ordered Mg0.5Cd0.5Al0.5In1.5S4 [No. 160] by r2SCAN (remark: doubtful) -> hole mass (harmonic mean over directions) 0.837 m_e
TiGeO4 [No. 65] by PBE+U -> hole mass (harmonic mean over directions) 1.733 m_e
LiBaPdH3 [No. 194] by WC -> hole mass (harmonic mean over directions) 0.441 m_e
Mg4AsCl5 [No. 189] by SCAN (remark: doubtful) -> hole mass (harmonic mean over directions) 4.263 m_e
InGaAlP3 [P3m1] by PBE -> hole mass (harmonic mean over directions) 0.235 m_e, shear modulus (Hill average) 41.52 GPa, Young's modulus (Hill average) 104.4 GPa, elastic constant C11 132.3 GPa, elastic constant C12 42.97 GPa
ordered Sc0.6Al0.4N [No. 12] by PBEsol -> hole mass (harmonic mean over directions) 0.420 m_e
ordered In0.25Ga0.25Al0.5Sb [No. 8] by PBEsol -> hole mass (harmonic mean over directions) 0.080 m_e, shear modulus (Hill average) 26.94 GPa, Young's modulus (Hill average) 68.60 GPa, Poisson's ratio (Hill average) 0.273, Vickers hardness (empirical estimate) 4.067 GPa
ordered YTa0.5Nb0.5O4 [No. 5] by PBEsol -> hole mass (harmonic mean over directions) 1.797 m_e, highest zone-centre vibration of the computed cell 802.5 cm⁻¹, energy of mixing from YTaO4 and YNbO4 in the C2/c structure 0.087 meV/atom